DFT results

Formula & Symmetry & Theory & Remark & Result \\
\hline
WVTi & I4mm & r2SCAN & - & mean atomic volume 15 Å3/atom \\
Al$_3$MnTiZr$_2$ & P6mm & PBEsol & - & calculated energy band gap 0.0 eV \\
Mo2Si & I4/mmm & PBEsol & - & formation energy -0.2 eV atom⁻¹ \\
Ni$_3$WTi$_4$ & P4/mmm & EAM (force field) & doubtful: it relaxed to a cell whose proportions differ from the given one's by over 8%; without LO-TO splitting & highest phonon wavenumber at q = 0 (without LO–TO splitting) 263 cm^-1 \\